a mean-field microkinetic model on rev-vdW-DF2 (worse than guessing on published processes) gives thermal atomic layer deposition of molybdenum on Mo(110) from bis(cyclopentadienyl)molybdenum dihydride with N2H4 as the co-reactant (doses: 10 Pa for 2 s then 100 Pa for 10 s, with 5 s purges) (remark: this model missed its lab check; the model has no sink for the precursor's carbon, so any that stays limits growth; saturation is unsure, as dense layers rebuild the surface; self-limited growth, with solid C favoured) a net Mo loading per cycle at T = 400 °C of 0.48 atoms/nm².